compound & symmetry & method & remark & result \\
\hline
Ra$_4$AcSbPo$_4$ & I4/m, no. 87 & r2SCAN+rVV10 & - & volume 47.2 A^3/atom \\
YFe4Ni8 & I4/mmm & r2SCAN meta-GGA & - & formation enthalpy -0.17 eV per atom \\
Mn$_2$GeTe$_3$ & R$\bar{3}$m, no. 166 & r2SCAN+rVV10 & - & magnetization M 0.00 Bohr magnetons per atom \\
W$_4$Ir$_4$B & C2/m, no. 12 & DFT (PBE) & - & calculated energy band gap 0.00 eV \\
C40 WAl$_2$ & - & r2SCAN meta-GGA & - & crystallographic density D$_x$ 8.66 g/cm³; energy above the convex hull of competing phases 162 meV per atom; energy of cohesion 5.07 eV per atom; total DOS at the Fermi energy 0.73 per eV per atom \\
ThIrH$_5$ & Pmc2$_1$, no. 26 & r2SCAN meta-GGA & - & crystallographic density D$_x$ 10.67 g/cm³; energy above the convex hull of competing phases 91 meV per atom; energy of cohesion 3.92 eV per atom; total DOS at the Fermi energy 0.01 per eV per atom \\
Fe7ZnAs8 & Pbam & r2SCAN meta-GGA & the magnetic order is undecided & maximum atomic magnetic moment μ$_{max}$ 2.66 μ_B; J$_s$ 0.34 T; magnitude of the spin polarization at the Fermi level 4 %; magnetic energy difference ΔE = E$_{other}$ − E$_{FM}$ (lowest-energy other order) -16 meV per magnetic atom \\
LaGeRuO$_6$ & P$\bar{3}$1m, no. 162 & r2SCAN meta-GGA & - & crystallographic density D$_x$ 5.80 g/cm³; energy above the convex hull of competing phases -8 meV per atom; energy of cohesion 5.59 eV per atom \\